Within r²SCAN, the Co₂PtNi₃(0 1 0) surface in Amm2 (t_film = 7.7 Å) is found to have a WF of 4.50 eV. Within TM, the V₃Au₂(1 1 0) surface in I4/mmm (t_film = 6.5 Å) is found to have a density of states N(E) averaged over approximately E_F ± 0.2 eV of 0.753 states/eV per atom. ThCr2Si2-type BaRu₂As₂ was studied in r²SCAN, where its density of states N(E) averaged over approximately E_F ± 0.2 eV equals 0.342 states/eV per atom. Within r²SCAN+D3(BJ)-ATM, a Mo dopant on a Nb site (MoNb) in Mg₃Nb₆O₁₁ in P3̄m1 (substitution level 1/12) is found to have a substitution energy of 1.49 eV. Within GGA-PBEsol, CoBiS₂ in C2/m is found to have a θ_D from the mean sound velocity of 240.7 K. Within GGA-PBEsol, the neutral As vacancy (VAs) (site 1 of 7) in In₄Ga₂AlAs₇ in Cm (42-atom supercell, referenced to the pure elements) is found to have a ΔE_f of 2.24 eV. Within PBEsol+DMFT, MnPt₃O₈ in R3̄m (remark: not the ground state) is found to have a max. long-lived d moment (PM state) of 3.013 Bohr magnetons and a largest instantaneous d-shell moment m_inst of 3.196 Bohr magnetons. A neutral N vacancy (site 7 of 7) in Zr3Nb4N7 in Cm (42-atom cell, from the pure elements) was studied in GGA-PBEsol (remark: doubtful: the cell isn't fully relaxed), where its ΔE_f equals 2.71 eV.